Computed values

The (130) surface of Ca2BiO2(AsO4) (Cmc21) (ending in CaO over O) was studied in r²SCAN, where its Δz of surface Ca (positive away from the slab center) equals -0.34 Å and its Δz of surface O (positive away from the slab center) equals -0.15 Å.
the 4H hexagonal Ag(10-10) surface (top layer Ag, then 2 Ag) was studied in r²SCAN, where its Δz of surface Ag (positive away from the slab center) equals -0.14 Å.